Computed values

amorphous In-Ga-Zn oxide (In:Ga:Zn = 3:1:2), O atom (bonded to 4 In; 2.63 Å from the defect) at an O vacancy (charge 0; the missing O was bonded to 3 In and 1 Ga; nearest metals In at 1.9 Å, In at 2.1 Å, In at 2.3 Å, Ga at 2.9 Å and Zn at 3.3 Å)
functional: LAK on r2SCAN geometries
remark: such values missed their lab check; a learned potential made the glass
¹⁷O quadrupolar coupling constant C_Q: 4.36 MHz